DFT results

Q: What does r2SCAN+rVV10 give for the reaction Hf-N + H2 → Hf-H + H-N of one molecule with one Hf-N bond in Hf$_2$Si$_2$O$_5$N$_2$ in non-crystalline form (at one 2.41 Å bond picked as typical, with the attacked Hf bonded to 5 O and 3 N, and the leaving N to 2 Si and 2 Hf at angles of 90°, 97° and 129° to the bond, in the product) (remark: a learned potential made the glass; other bonds change too; the attacked bond doesn't fully break; the search may have missed a lower form; the product is barely a minimum)?
A: The Hf–N distance for the scissile bond (attacked to departing atom) is 2.60 Å, the Hf···H separation of the attacked centre and the guest molecule's attacking atom is 2.20 Å, the H(attacking)–H(transferred) distance is 1.13 Å and the leaving N–transferred H separation is 1.12 Å.